Simulation summary

crystal  case  method  remark  result
fluorinated β-Ga<sub>2</sub>O<sub>3</sub>(010), θ(F) = 11.6 nm⁻²  ligand transfer F* + BCl3 → Cl* + BFCl2, which hands Cl to a top Ga atom (originally bonded to 3 F and 2 O), 1.37 nm² supercell  HSE06-D3(BJ)//r2SCAN+rVV10  not checked against measurements; the surface is metastable, as it has a lower form  lowest bound-state energy found, referenced to the separated reactants -1.87 eV
fluorinated (-111) facet of m-HfO<sub>2</sub> carrying 18.3 F per square nanometre  ligand transfer F* + Al(C2H5)3 → C2H5* + AlF(C2H5)2, which hands C2H5 to a top Hf atom (originally bonded to 5 F and 3 O), 1.31 nm² supercell  RPBE//r2SCAN+rVV10  not checked against measurements; the starting site has a lower form; the surface is metastable, as it has a lower form  lowest bound-state energy found, referenced to the separated reactants -0.09 eV; energy of the separated products relative to the most strongly bound state found 0.49 eV